DFT results

Within r2SCAN, MnSe2 [Pnnm, orthorhombic] is found to have a largest atomic magnetic moment of 4.31 μB, a net magnetization of 0.00 T and a magnetic energy difference ΔE = E_other − EFM (lowest-energy other order) of -86 meV per magnetic atom. As measured, MnSe2 (P-3m1) has a saturation moment per atom of 1.3 μB (monolayer, film, approximate, MBE-grown on GaSe-seeded GaAs). As measured, MnSe2 (pyrite, Pa-3) has an ordered moment of 5 μB (for Mn).